formula & space group & theory & magnetic moment [μB per atom] & experiment \\
\hline
L12 Ni3Fe & Pm-3m & PW91 & 1.19 & saturation moment per atom 1.2 μB (Cu3Au type, ordered, approximate) \\